DFT results

rhombohedral Rh8MgY3 (R3m); DFT-r2SCAN; ⟨q_Bader⟩(Y) 1.68 e; ⟨q_Bader⟩(Mg) 1.59 e; ⟨q_Bader⟩(Rh) -0.83 e
rhombohedral Mn3GeCl8 (R-3m); r²SCAN+U+rVV10; ⟨q_Bader⟩(Mn) 1.45 e; ⟨q_Bader⟩(Ge) 1.17 e; ⟨q_Bader⟩(Cl) -0.69 e
orthorhombic Sn5Sb4Te (Immm); r²SCAN+rVV10; ⟨q_Bader⟩(Sn) 0.42 e; ⟨q_Bader⟩(Sb) -0.38 e; ⟨q_Bader⟩(Te) -0.58 e
RbLiCu2Cl4 (I222); r²SCAN+rVV10; ⟨q_Bader⟩(Rb) 0.86 e; ⟨q_Bader⟩(Li) 0.90 e; ⟨q_Bader⟩(Cu) 0.55 e; ⟨q_Bader⟩(Cl) -0.72 e
tetragonal SnCrRh2 (I4/mmm); DFT-r2SCAN; ⟨q_Bader⟩(Rh) -0.75 e; ⟨q_Bader⟩(Cr) 0.92 e; ⟨q_Bader⟩(Sn) 0.57 e
monoclinic Zn11PdBa (C2/m); DFT-r2SCAN; ⟨q_Bader⟩(Ba) 1.13 e; ⟨q_Bader⟩(Pd) -0.75 e; ⟨q_Bader⟩(Zn) -0.03 e
cubic Fe4YAs12 (Im-3); DFT-r2SCAN; ⟨q_Bader⟩(Y) 1.80 e; ⟨q_Bader⟩(Fe) 0.24 e; ⟨q_Bader⟩(As) -0.23 e
triclinic FrAmS2O8 (P-1); DFT-r2SCAN; ⟨q_Bader⟩(Fr) 0.95 e; ⟨q_Bader⟩(Am) 2.29 e; ⟨q_Bader⟩(S) 4.09 e; ⟨q_Bader⟩(O) -1.43 e
ScZrNi4In2 (P-6m2); DFT-r2SCAN; ⟨q_Bader⟩(Sc) 1.57 e; ⟨q_Bader⟩(Zr) 1.59 e; ⟨q_Bader⟩(Ni) -0.81 e; ⟨q_Bader⟩(In) 0.05 e
KAgHfCl6 (P-31c); r²SCAN+rVV10; ⟨q_Bader⟩(K) 0.88 e; ⟨q_Bader⟩(Ag) 0.64 e; ⟨q_Bader⟩(Hf) 2.52 e; ⟨q_Bader⟩(Cl) -0.67 e
orthorhombic Ag3Ca7N2 (Cmmm); DFT-r2SCAN; ⟨q_Bader⟩(Ca) 1.32 e; ⟨q_Bader⟩(Ag) -1.70 e; ⟨q_Bader⟩(N) -2.08 e
tetragonal NiMgY2 (P4/mmm); DFT-r2SCAN; ⟨q_Bader⟩(Y) 1.27 e; ⟨q_Bader⟩(Mg) -0.54 e; ⟨q_Bader⟩(Ni) -2.00 e